Calculated properties

antimony(III) telluride, knocked-on antimony atom, tetradymite structure, bonded to 6 Te, 140-atom cell at 0 K, at r2SCAN+rVV10's lattice
functional: r²SCAN molecular dynamics
remark: not checked against measurements
mean threshold displacement energy (for any lasting damage, over 6 random directions): 15.1 eV
lowest threshold displacement energy (for any lasting damage, of 12 directions tried): 4.19 eV
mean threshold displacement energy (for a Frenkel pair, not necessarily of the struck atom, over 6 random directions): 16.1 eV